Li5AlSi2O8 [No. 5] / r2SCAN / Eb (hydrogenic donor) 242.6 meV / orbit radius of a donor electron in the hydrogenic model 4.7 angstrom / static relative permittivity εr screening a point charge 6.9
Zn2AuAlS4 [No. 121] / r2SCAN / Eb (hydrogenic donor) 29.3 meV / orbit radius of a donor electron in the hydrogenic model 24.4 angstrom / static relative permittivity εr screening a point charge 10.1
Mg4HgSe5 [No. 160] / r²SCAN+rVV10 / Eb (hydrogenic donor) 35.0 meV / orbit radius of a donor electron in the hydrogenic model 23.5 angstrom / static relative permittivity εr screening a point charge 8.8
Zn2SeS [No. 122] / r2SCAN / Eb (hydrogenic donor) 28.4 meV / orbit radius of a donor electron in the hydrogenic model 28.0 angstrom / static relative permittivity εr screening a point charge 9.0
Mg2Sn3O8 [No. 186] / r2SCAN / Eb (hydrogenic donor) 64.9 meV / orbit radius of a donor electron in the hydrogenic model 12.3 angstrom / static relative permittivity εr screening a point charge 9.0
Mg3ZnTe4 [No. 121] / r²SCAN+rVV10 / Eb (hydrogenic donor) 43.6 meV / orbit radius of a donor electron in the hydrogenic model 20.9 angstrom / static relative permittivity εr screening a point charge 7.9
In3AlN4 [No. 31] / r2SCAN / Eb (hydrogenic donor) 13.5 meV / orbit radius of a donor electron in the hydrogenic model 46.8 angstrom / static relative permittivity εr screening a point charge 11.4
Ca3SnSe4 [No. 166] / r²SCAN+rVV10 / Eb (hydrogenic donor) 11.2 meV / orbit radius of a donor electron in the hydrogenic model 27.4 angstrom / static relative permittivity εr screening a point charge 23.5
BaZnO2 [No. 152] / r2SCAN / Eb (hydrogenic donor) 40.8 meV / orbit radius of a donor electron in the hydrogenic model 13.0 angstrom / static relative permittivity εr screening a point charge 13.6
Cd5TeSe4 [No. 156] / r²SCAN+rVV10 / Eb (hydrogenic donor) 13.5 meV / orbit radius of a donor electron in the hydrogenic model 53.6 angstrom / static relative permittivity εr screening a point charge 9.9
Ga2SiS [No. 115] / r²SCAN+rVV10 / Eb (hydrogenic donor) 16.4 meV / orbit radius of a donor electron in the hydrogenic model 31.9 angstrom / static relative permittivity εr screening a point charge 13.8
NaSn3P3 [No. 26] / r2SCAN / Eb (hydrogenic donor) 36.6 meV / orbit radius of a donor electron in the hydrogenic model 15.8 angstrom / static relative permittivity εr screening a point charge 12.4